Calculated properties

crystal & space group & system & functional & remark & isotropic hyperfine coupling constant of ¹⁷⁷Hf [MHz] & ¹⁷⁷Hf anisotropic hyperfine parameter b (A∥ = a + 2b) [MHz] \\
\hline
monoclinic HfO2 & P21/c & Ag_{i}, charge +2, spin 1/2, about Ci symmetry, nucleus: Hf with 7 O at 2.04 to 2.22 Å, 2.99 Å from the atom with the most spin, mean of 2 alike & r²SCAN on HSE06 geometries & hardly checked against measurements for such a metal; the isotropic part lacks core polarization & -6.10 & -0.24 \\